DFT results

Q: What does HSE06 give for Ge on the Si site (Ge_{Si}) in sinoite (Si2N2O) (charge -1, spin 1/2, about C1 symmetry, nucleus: N with 2 Si at 1.66 to 1.67 Å and 1 Ge at 1.95 Å, 1.95 Å from the atom with the most spin) (remark: this charge is never the stable one)?
A: The nitrogen-14 hyperfine interaction tensor eigenvalue closest to zero is 66.9 MHz, the ¹⁴N principal hyperfine coupling constant (middle by magnitude) is 67.2 MHz, the largest-magnitude principal component of the nitrogen-14 hyperfine interaction is 91.1 MHz and the core spin-polarisation contribution to the ¹⁴N Fermi contact term is -6.86 MHz.

Q: What does HSE06 give for Si on the Al site (Si_{Al}) in wurtzite AlN [No. 186] (charge 0, spin 1/2, about Cs symmetry, nucleus: N with 1 Si at 1.80 Å and 3 Al at 1.90 to 1.94 Å, 1.8 Å from the atom with the most spin, mean of 2 alike) (remark: this charge is never the stable one)?
A: The nitrogen-14 hyperfine interaction tensor eigenvalue closest to zero is 45.4 MHz, the ¹⁴N principal hyperfine coupling constant (middle by magnitude) is 45.6 MHz, the largest-magnitude principal component of the nitrogen-14 hyperfine interaction is 52.4 MHz and the core spin-polarisation contribution to the ¹⁴N Fermi contact term is -1.31 MHz.

Q: What does HSE06 give for Au on the Si site (Au_{Si}) in β-Si3N4 (charge +1, spin 1, about C1 symmetry, nucleus: N with 2 Si at 1.76 to 1.77 Å and 1 Au at 1.94 Å, with the most spin)?
A: The nitrogen-14 hyperfine interaction tensor eigenvalue closest to zero is 5.80 MHz, the ¹⁴N principal hyperfine coupling constant (middle by magnitude) is 9.21 MHz, the largest-magnitude principal component of the nitrogen-14 hyperfine interaction is 47.5 MHz and the core spin-polarisation contribution to the ¹⁴N Fermi contact term is -14.8 MHz.

Q: What does HSE06 give for a gallium–nitrogen divacancy (Va_{Ga}–Va_{N}) in wurtzite GaN (charge +1, spin 1/2, about C1 symmetry, nucleus: N with 3 Ga at 1.92 to 1.93 Å, with the most spin)?
A: The nitrogen-14 hyperfine interaction tensor eigenvalue closest to zero is -0.75 MHz, the ¹⁴N principal hyperfine coupling constant (middle by magnitude) is -0.80 MHz, the largest-magnitude principal component of the nitrogen-14 hyperfine interaction is 114 MHz and the core spin-polarisation contribution to the ¹⁴N Fermi contact term is -39.0 MHz.

Q: What does HSE06 give for interstitial N in InGaZnO4 [P2/m] (Ga and Zn ordered in rows, charge +1, spin 1, about Cs symmetry, nucleus: N with 1 O at 1.24 Å and 2 In at 2.26 Å, part of the defect and with the most spin) (remark: this charge is never the stable one)?
A: The nitrogen-14 hyperfine interaction tensor eigenvalue closest to zero is -13.6 MHz, the ¹⁴N principal hyperfine coupling constant (middle by magnitude) is 32.6 MHz, the largest-magnitude principal component of the nitrogen-14 hyperfine interaction is 43.8 MHz and the core spin-polarisation contribution to the ¹⁴N Fermi contact term is -32.9 MHz.

Q: What does HSE06 give for N on O's site in α-Al2O3 [R-3c] (charge +2, spin 1/2, about C1 symmetry, nucleus: N with 1 O at 1.44 Å and 3 Al at 1.96 to 2.11 Å, part of the defect and with the most spin)?
A: The nitrogen-14 hyperfine interaction tensor eigenvalue closest to zero is -7.99 MHz, the ¹⁴N principal hyperfine coupling constant (middle by magnitude) is -8.69 MHz, the largest-magnitude principal component of the nitrogen-14 hyperfine interaction is 110 MHz and the core spin-polarisation contribution to the ¹⁴N Fermi contact term is -39.2 MHz.

Task: estimate the HSE06 result for the C–N complex (C_{O}–N_{O}) in α-quartz SiO2 [No. 154] (charge 0, spin 1/2, about C1 symmetry, nucleus: N with 1 C at 1.45 Å and 2 Si at 1.75 to 1.76 Å, part of the defect, 1.45 Å from the atom with the most spin).
Answer: nitrogen-14 hyperfine interaction tensor eigenvalue closest to zero -4.42 MHz, ¹⁴N principal hyperfine coupling constant (middle by magnitude) -4.85 MHz, largest-magnitude principal component of the nitrogen-14 hyperfine interaction 24.1 MHz and core spin-polarisation contribution to the ¹⁴N Fermi contact term -8.99 MHz

Q: What does HSE06 give for C on the N site (C_{N}) in h-BN (at the measured lattice, charge 0, spin 1/2, about D3h symmetry, nucleus: N with 3 B at 1.44 to 1.45 Å, 4.35 Å from the atom with the most spin, mean of 3 alike)?
A: The nitrogen-14 hyperfine interaction tensor eigenvalue closest to zero is 0.06 MHz, the ¹⁴N principal hyperfine coupling constant (middle by magnitude) is -0.10 MHz, the largest-magnitude principal component of the nitrogen-14 hyperfine interaction is 1.06 MHz and the core spin-polarisation contribution to the ¹⁴N Fermi contact term is -0.40 MHz.

Task: estimate the HSE06 result for interstitial N next to interstitial O in 4H-SiC [P63mc] (4H polytype, charge 0, spin 1/2, about Cs symmetry, nucleus: N with 1 C at 1.35 Å and 2 Si at 1.72 to 1.83 Å, part of the defect and with the most spin) (remark: this charge is never the stable one).
Answer: nitrogen-14 hyperfine interaction tensor eigenvalue closest to zero -5.72 MHz, ¹⁴N principal hyperfine coupling constant (middle by magnitude) -5.85 MHz, largest-magnitude principal component of the nitrogen-14 hyperfine interaction 54.2 MHz and core spin-polarisation contribution to the ¹⁴N Fermi contact term -20.0 MHz

Q: What does HSE06 give for the N–H complex (N_{O}–H_{i}) in bixbyite In2O3 [No. 206] (charge +1, spin 1/2, about C1 symmetry, nucleus: N with 4 In at 2.15 to 2.55 Å, part of the defect and with the most spin) (remark: this charge is never the stable one)?
A: The nitrogen-14 hyperfine interaction tensor eigenvalue closest to zero is -11.5 MHz, the ¹⁴N principal hyperfine coupling constant (middle by magnitude) is -11.7 MHz, the largest-magnitude principal component of the nitrogen-14 hyperfine interaction is 100 MHz and the core spin-polarisation contribution to the ¹⁴N Fermi contact term is -38.9 MHz.

Task: estimate the HSE06 result for N on the O site (N_{O}) in monoclinic ZrO2 (charge +2, spin 1/2, on the O site with 3 Zr at a mean 2.09 Å, about C1 symmetry, nucleus: N with 1 O at 1.38 Å and 2 Zr at 2.15 to 2.26 Å, part of the defect and with the most spin).
Answer: nitrogen-14 hyperfine interaction tensor eigenvalue closest to zero -5.74 MHz, ¹⁴N principal hyperfine coupling constant (middle by magnitude) -8.63 MHz, largest-magnitude principal component of the nitrogen-14 hyperfine interaction 112 MHz and core spin-polarisation contribution to the ¹⁴N Fermi contact term -39.8 MHz

Q: What does HSE06 give for the N–Sn complex (N_{Si}–Sn_{Si}) in diamond cubic Si (charge 0, spin 1/2, about C3v symmetry, nucleus: N with 3 Si at 1.86 to 1.87 Å, part of the defect, 2.84 Å from the atom with the most spin)?
A: The nitrogen-14 hyperfine interaction tensor eigenvalue closest to zero is 79.4 MHz, the ¹⁴N principal hyperfine coupling constant (middle by magnitude) is 79.4 MHz, the largest-magnitude principal component of the nitrogen-14 hyperfine interaction is 90.7 MHz and the core spin-polarisation contribution to the ¹⁴N Fermi contact term is -2.22 MHz.